Simulation summary

Task: estimate the PBE0-D3(BJ) result for the gas-phase reaction Ru(PF3)4 → Ru(PF3)3 + PF3 (remark: this method missed its lab check; a ground state's spin is unsure).
Answer: bond dissociation enthalpy (BDE) at 298 K 187.4 kJ/mol and reaction entropy at 298 K and 1 bar 178 J/(mol K)

Task: estimate the PBE0-D3(BJ) result for the gas-phase reaction VBr3 → VBr2 + Br.
Answer: bond dissociation enthalpy (BDE) at 298 K 276.3 kJ/mol and reaction entropy at 298 K and 1 bar 117 J/(mol K)

Q: What does ωB97M-V//PBE0-D3(BJ) give for the gas-phase reaction P(iBu)Cl2 → PCl2 + iBu?
A: The bond dissociation enthalpy (BDE) at 298 K is 292.3 kJ/mol, the ΔG_rxn at 298 K and 1 bar is 235 kJ/mol, the ΔG_rxn at 500 K and 1 bar is 195 kJ/mol and the ΔG_rxn at 700 K and 1 bar is 154 kJ/mol.

Q: What does r2SCAN-D4//PBE0-D3(BJ) give for the gas-phase reaction Bi(SiMe3)Cl2 → BiCl2 + SiMe3 (remark: not checked against measurements)?
A: The bond dissociation enthalpy (BDE) at 298 K is 208.5 kJ/mol.

Q: What does ωB97M-V//PBE0-D3(BJ) give for the gas-phase reaction Mo(C6H6)(CO)3 → Mo(C6H6)(CO)2 + CO (remark: this method missed its lab check)?
A: The bond dissociation enthalpy (BDE) at 298 K is 202.0 kJ/mol, the ΔG_rxn at 298 K and 1 bar is 154 kJ/mol, the ΔG_rxn at 500 K and 1 bar is 121 kJ/mol and the ΔG_rxn at 700 K and 1 bar is 87 kJ/mol.

Task: estimate the ωB97M(2)//PBE0-D3(BJ) result for the gas-phase reaction Zr(MeCp)(OEt)3 → Zr(MeCp)(OEt)2 + OEt (remark: not checked against measurements).
Answer: bond dissociation enthalpy (BDE) at 298 K 448.2 kJ/mol

Q: What does ωB97M-V//PBE0-D3(BJ) give for the gas-phase reaction AlF2Cl → AlF2 + Cl (remark: not checked against measurements)?
A: The bond dissociation enthalpy (BDE) at 298 K is 491.7 kJ/mol, the ΔG_rxn at 298 K and 1 bar is 452 kJ/mol, the ΔG_rxn at 500 K and 1 bar is 426 kJ/mol and the ΔG_rxn at 700 K and 1 bar is 399 kJ/mol.

Task: estimate the PBE0-D3(BJ) result for the gas-phase reaction WPhF5 → WF5 + Ph (remark: not checked against measurements).
Answer: bond dissociation enthalpy (BDE) at 298 K 236.4 kJ/mol and reaction entropy at 298 K and 1 bar 191 J/(mol K)

Q: What does CCSD(T)//PBE0-D3(BJ) give for the gas-phase reaction ScCl3(PH3) → ScCl3 + PH3 (remark: not checked against measurements)?
A: The bond dissociation enthalpy (BDE) at 298 K is 93.1 kJ/mol.

Task: estimate the ωB97M-V//PBE0-D3(BJ) result for the gas-phase reaction BCl(OH)2 → B(OH)2 + Cl (remark: not checked against measurements).
Answer: bond dissociation enthalpy (BDE) at 298 K 516.4 kJ/mol, ΔG_rxn at 298 K and 1 bar 476 kJ/mol, ΔG_rxn at 500 K and 1 bar 448 kJ/mol and ΔG_rxn at 700 K and 1 bar 420 kJ/mol

Q: What does ωB97M-V//PBE0-D3(BJ) give for the gas-phase reaction Sn(thd)2 → Sn(thd) + thd (thd: 2,2,6,6-tetramethyl-3,5-heptanedionato) (remark: not checked against measurements)?
A: The bond dissociation enthalpy (BDE) at 298 K is 374.2 kJ/mol, the ΔG_rxn at 298 K and 1 bar is 305 kJ/mol, the ΔG_rxn at 500 K and 1 bar is 256 kJ/mol and the ΔG_rxn at 700 K and 1 bar is 207 kJ/mol.

Q: What does PBE0-D3(BJ) give for the gas-phase reaction Li(OtBu) → Li + OtBu (remark: not checked against measurements)?
A: The bond dissociation enthalpy (BDE) at 298 K is 355.4 kJ/mol and the reaction entropy at 298 K and 1 bar is 125 J/(mol K).

Task: estimate the ωB97M(2)//PBE0-D3(BJ) result for the gas-phase reaction CaH2 → CaH + H (remark: not checked against measurements).
Answer: bond dissociation enthalpy (BDE) at 298 K 244.0 kJ/mol

Q: What does CCSD(T)//PBE0-D3(BJ) give for the gas-phase reaction CoCl2(SMe2) → CoCl2 + Me2S?
A: The bond dissociation enthalpy (BDE) at 298 K is 91.4 kJ/mol.

Q: What does ωB97M-V//PBE0-D3(BJ) give for the gas-phase reaction SbCl3(thf) → SbCl3 + THF (thf: tetrahydrofuran) (remark: not checked against measurements; a ligand is only loosely held)?
A: The bond dissociation enthalpy (BDE) at 298 K is 42.8 kJ/mol, the ΔG_rxn at 298 K and 1 bar is -3 kJ/mol, the ΔG_rxn at 500 K and 1 bar is -37 kJ/mol and the ΔG_rxn at 700 K and 1 bar is -71 kJ/mol.

Task: estimate the r2SCAN-D4//PBE0-D3(BJ) result for the gas-phase reaction ScCl3(NH2Me) → ScCl3 + MeNH2 (remark: not checked against measurements).
Answer: bond dissociation enthalpy (BDE) at 298 K 165.3 kJ/mol

Task: estimate the PBE0-D3(BJ) result for the gas-phase reaction GeMe3(OSiH3) → GeMe3 + OSiH3 (remark: not checked against measurements).
Answer: bond dissociation enthalpy (BDE) at 298 K 449.6 kJ/mol and reaction entropy at 298 K and 1 bar 159 J/(mol K)

Q: What does PBE0-D3(BJ) give for the gas-phase reaction WF6(NMe3) → WF6 + NMe3 (remark: this method missed its lab check)?
A: The bond dissociation enthalpy (BDE) at 298 K is 37.2 kJ/mol and the reaction entropy at 298 K and 1 bar is 174 J/(mol K).

Task: estimate the ωB97M(2)//PBE0-D3(BJ) result for the gas-phase reaction YCl3(py) → YCl3 + pyridine (py: pyridine) (remark: not checked against measurements).
Answer: bond dissociation enthalpy (BDE) at 298 K 161.1 kJ/mol

Q: What does ωB97M(2)//PBE0-D3(BJ) give for the gas-phase reaction B(GeH3)Cl2 → BCl2 + GeH3 (remark: not checked against measurements)?
A: The bond dissociation enthalpy (BDE) at 298 K is 341.5 kJ/mol.

Q: What does ωB97M-V//PBE0-D3(BJ) give for the gas-phase reaction B(SH)3 → B(SH)2 + SH (remark: not checked against measurements)?
A: The bond dissociation enthalpy (BDE) at 298 K is 426.4 kJ/mol, the ΔG_rxn at 298 K and 1 bar is 378 kJ/mol, the ΔG_rxn at 500 K and 1 bar is 345 kJ/mol and the ΔG_rxn at 700 K and 1 bar is 313 kJ/mol.

Task: estimate the r2SCAN-D4//PBE0-D3(BJ) result for the gas-phase reaction AlH2Me → AlH2 + Me (remark: not checked against measurements).
Answer: bond dissociation enthalpy (BDE) at 298 K 318.8 kJ/mol

Task: estimate the PBE0-D3(BJ) result for the gas-phase reaction TiEt4 → TiEt3 + Et.
Answer: bond dissociation enthalpy (BDE) at 298 K 240.2 kJ/mol and reaction entropy at 298 K and 1 bar 182 J/(mol K)

Task: estimate the ωB97M-V//PBE0-D3(BJ) result for the gas-phase reaction Ga(Me-amd) → Ga + Me-amd (Me-amd: N,N'-dimethylacetamidinato) (remark: not checked against measurements).
Answer: bond dissociation enthalpy (BDE) at 298 K 348.4 kJ/mol, ΔG_rxn at 298 K and 1 bar 313 kJ/mol, ΔG_rxn at 500 K and 1 bar 287 kJ/mol and ΔG_rxn at 700 K and 1 bar 261 kJ/mol